DFT results

PtNi3 (Pm-3m), cell parameters taken from MnNi3 by PBEsol => C44 191.3 GPa, largest local magnetic moment (spin contribution) 0.567 μB
MgZn5O6 (R3), -2% isotropic strain within the (0001) plane by PBEsol => lattice constant a 5.503 Å, lattice parameter c 15.94 Å, density ρ 5.327 g/cm³, mean distance to the closest neighbouring atom 1.957 Å, minimum distance from O to its nearest neighbors 1.950 Å, maximum first-shell bond length around oxygen 1.974 Å